Computed values

CaLaAsSe (#160), neutral Ca vacancy (VCa), calculated in a cell of 28 atoms | DFT (r2SCAN) | total magnetic moment per cell 2 μ_B | largest single-site spin moment (m_max) 0.390 μ_B
Ruddlesden-Popper Sr2TiO4 (I4/mmm), Gd substituting for Sr, 1 in 10 | hybrid DFT (HSE06) (remark: doubtful) | total magnetic moment per cell 6.5 μ_B | largest single-site spin moment (m_max) 6.937 μ_B
Cs3KS2 (#115), neutral Cs vacancy (VCs) (site 1 of 3), calculated in a cell of 24 atoms | DFT (r2SCAN) | total magnetic moment per cell 1 μ_B | largest single-site spin moment (m_max) 0.139 μ_B
VPt3S2Se6, Rh substituting for Pt (site 3 of 3) in a sheet, 16.7% Rh | r²SCAN+rVV10 | total magnetic moment per cell 1 μ_B | largest single-site spin moment (m_max) 1.149 μ_B
Cd2HgS3 (#1), Cu dopant on a Cd site (CuCd) (site 2 of 3), sublattice concentration 1/12 | DD-RSH-CAM | total magnetic moment per cell 1 μ_B | largest single-site spin moment (m_max) 0.852 μ_B
Lu2Si2O7 (#12), Ta dopant on a Lu site (TaLu), sublattice concentration 1/6 | DFT (r2SCAN) | total magnetic moment per cell 2 μ_B
SrCa2TeO6 (#148), F dopant on an O site (FO), sublattice concentration 1/18 | rMS-RPBEl | total magnetic moment per cell 1 μ_B | largest single-site spin moment (m_max) 0.221 μ_B
SrCa3O4 (Pm-3m), Bi substituting for Sr, 1 in 4 | DFT-LDA (remark: doubtful: the moment doesn't fit the electron count, so bands are partly filled on this k-mesh) | total magnetic moment per cell 0.778 μ_B | largest single-site spin moment (m_max) 0.020 μ_B
Cd3Ga2GeO8 (#8), neutral Cd vacancy (VCd) (site 3 of 3), calculated in a cell of 28 atoms | r²SCAN+rVV10 | total magnetic moment per cell 2 μ_B | largest single-site spin moment (m_max) 0.599 μ_B
Sc2GaAl5N8 (#8), neutral N vacancy (VN) (next to 3 Al and 1 Sc), calculated in a cell of 32 atoms | DFT (PBEsol) (remark: doubtful) | total magnetic moment per cell 0.125 μ_B | largest single-site spin moment (m_max) 0.016 μ_B
galena (PbS) (#225), Mn dopant on a Pb site (MnPb), sublattice concentration 1/16 | DFT (r2SCAN) | total magnetic moment per cell 5.002 μ_B | largest single-site spin moment (m_max) 4.457 μ_B
rhombohedral Al4C3 (R-3m), Na substituting for Al (1-fold site), 6.25% Na | DFT (r2SCAN) (remark: doubtful: the moment doesn't fit the electron count, so bands are partly filled on this k-mesh) | total magnetic moment per cell 1.262 μ_B | largest single-site spin moment (m_max) 0.465 μ_B
sodalite-type Ca4Al6O13, Rh dopant on an Al site (RhAl), sublattice concentration 1/12 | DFT (PBEsol) | total magnetic moment per cell 2 μ_B | largest single-site spin moment (m_max) 1.060 μ_B
simple hexagonal graphite (C), substitutional N impurity (NC), sublattice concentration 1/36 | SCC-DFTB+LJ (tight binding) (remark: doubtful) | total magnetic moment per cell 0.000 μ_B | largest single-site spin moment (m_max) 0.000 μ_B
chalcopyrite ZnSnP2 (I-42d), Mo substituting for Sn, 1 in 10 | DFT-LDA | total magnetic moment per cell 0.000 μ_B | largest single-site spin moment (m_max) 0.000 μ_B
clinopyroxene NaInGe2O6, P dopant on an O site (PO) (2-fold site), sublattice concentration 1/24 | DFT (r2SCAN) | total magnetic moment per cell 1 μ_B | largest single-site spin moment (m_max) 0.437 μ_B